First-principles data

[r²SCAN+rVV10] Hf0.5Zr0.5O2:Nd (Pca2₁, 12.5% cation-site substitution, 3.12% of O sites vacant for charge balance), unstressed, disorder represented by a single Hf14Zr14Nd4O62 quasirandom cell: effective coordination number of Nd = 6.8, average bond distance of Nd to its bonded neighbors = 2.366 angstrom, effective coordination number of Hf = 6.5, average bond distance of Hf to its bonded neighbors = 2.124 angstrom, effective coordination number of Zr = 6.5, average bond distance of Zr to its bonded neighbors = 2.144 angstrom
[ωB97X-D3(BJ)] metathesis reaction HfF4 + TiCl4 → HfClF3 + TiCl3F in the gas phase: S(products) − S(reactants) at 298 K and 1 bar = 23.6 J/(mol K), ΔZPVE from reactants to products = 0.5 kJ mol⁻¹
[PBEsol on HSE06 geometries] a-Al2O3 on a-SiO2, interstitial H (charge +1; 0.4 Å into the amorphous Al2O3 from the interface; nearest its centre are H at 0.0 Å, O at 1.0 Å and O at 1.6 Å) in a stack (remark: atoms' shifts narrowly missed their lab check; one small model of the interface): defect-induced initial-state ΔEB(O 1s) for one atom at a distance of 1.0 Å from the defect center = 3.05 eV, defect-induced initial-state ΔEB(O 1s) for one atom at a distance of 1.6 Å from the defect center = 1.29 eV, defect-induced initial-state Al 2p binding-energy shift for one atom 2.4 Å from the defect center (lower-valued of 2 site types at that distance) = 1.24 eV, initial-state contribution to the defect-induced Al 2p binding-energy shift ΔEB of an individual atom 2.4 Å from the defect center (algebraically higher of 2 distinct shifts at that distance) = 1.39 eV, defect-induced initial-state ΔEB(O 1s) for one atom at a distance of 2.4 Å from the defect center = 0.67 eV, defect-induced initial-state ΔEB(Si 2p) for one atom at a distance of 2.5 Å from the defect center = 0.72 eV
[rev-vdW-DF2] the reaction CFO* → CF* + O* on Rh(111) (remark: not checked against measurements): reaction energy with each species adsorbed separately = -0.27 eV